First-principles data

Q: What does r²SCAN+D3(BJ)-ATM give for Zn substituting for Ga (site 4 of 4) in Ga4Al3N7 [Cm] (1 in 8)?
A: The theoretical largest gap near E_F is 2.991 eV and the theoretical energy of the lowest unoccupied state relative to the highest occupied state is 0.000 eV.

Q: What does HSE06 hybrid DFT give for a (110)-oriented Al1 Mo4 Nb5 surface [P4/mmm] (9.1 Å film)?
A: The E_vac − E_F is 4.66 eV.